Calculated properties

## Cl substituting for Ir at the metastable form of the coincidence interface of IrAl(110) with O-terminated α-quartz SiO2(0001), one solute atom per 1.27 nm², matched at 10:6 surface cells, rotated by 0°, SiO2 strained by 1.4% and -0.6%
PBEsol results
remark: not checked against measurements; an idealized interface, with no sites tried inside the SiO2; the partner has distorted; the clean interface may be only metastable; the solute relaxes over 1 Å off that site
solute segregation energy to the energetically preferred site from a substitutional site in bulk IrAl (negative if bound): -5.25 eV